bare Co(0001) substrate, ordered monolayer of the amine C8H19N (R-NH2 → RNH2*, R = octyl), Γ = 5.44 molecules nm⁻², 2/cell by BEEF-vdW on rev-vdW-DF2 geometries (remark: not checked against measurements; uncertain by about 0.2 μB) => change in the ferromagnetic slab's spin moment on coating -0.2 μB per molecule